Computed values

## RbBaCrH6 [F-43m]
r²SCAN results
mean electron mass: 1.50 m_e

## 5H-CaAlSi
r²SCAN results
interband ε2 (3 eV): 12
interband ε2 (5 eV): 6.8

## Ca2MgRh2Sn3 [Cm], tin-119 Mössbauer spectra
r²SCAN results
mean isomer shift against CaSnO3 or SnO2: 1.79 mm/s

## TlMo(AsO4)2 [P-1]
r2SCAN+U results
energy of formation: -1.49 eV/atom